* ReRhCoSi (F-43m), on the lattice of MnRhCoSi: HSE06 (remark: without LO-TO splitting) ω_max(Γ) 291 cm^-1
* Pt5Zn3 (R-3m): optB88-vdW calculated band gap Eg 0.00 eV
* Fr2Na3Br5 (C2/m, #12): HSE06 calculated band gap Eg 4.89 eV
* AgGa2AsTe2 (I-4m2, #119): LDA mean atomic volume 26.5 Å^3/atom
* Pb4CdS3Se2 (I4mm, #107): PET-MAD-S 1.6 (machine-learned potential) mean atomic volume 26.7 Å^3/atom
* MgCd2S3 (Immm, #71): HSE06 formation enthalpy -0.95 eV per atom
* In3Ga2P2Sb3 (R3m), on the lattice of In3Al2P2Sb3: r2SCAN (remark: doubtful: differences from other cells or methods may come from unequal k-meshes, smearings or other settings) frequency of the lowest Γ-point optical mode (negative values denote imaginary frequencies) 27.58 cm^-1
* Ta2W2CN3 (P3m1, #156): LDA density of states within about 0.2 eV of the Fermi energy 0.258 states/eV per atom
* LiScSTe (Cc, #9): r2SCAN0 calculated smallest direct gap 3.707 eV
* SrNi2In2 (I4/mmm, #139): HSEsol mean atomic volume 20.2 Å^3/atom
* La3Te2S (P-3m1): PBEsol frequency of the lowest Γ-point optical mode (negative values denote imaginary frequencies) 79.82 cm^-1, phonon resistivity ρph perpendicular to c at T = 300 K 36.87 micro-ohm cm, phonon resistivity ρph parallel to c at T = 300 K 30.68 micro-ohm cm, electron-phonon mass enhancement parameter λ 0.371, conduction-electron mean free path at 300 K 5.413 nm
* Sn2ZrS3Se3 (P3m1, #156), at 2 GPa: DD-PBE0 calculated smallest direct gap 1.480 eV